DFT results

anatase TiO2 with 2 Zn for Ti and 4 Sb for Ti in 12 formula units, lowest arrangement found, stress-free, space group Cc, the ideal anatase cell's axes a ≤ b; PBEsol on r²SCAN+rVV10 geometries (remark: not checked against measurements); mean Born effective charge of Sb along a 5.46 e; mean Born effective charge of Sb along b 5.22 e; mean Born effective charge of Sb along c 4.88 e; mean Born effective charge of O along a -2.44 e; mean Born effective charge of O along b -2.48 e; mean Born effective charge of O along c -2.31 e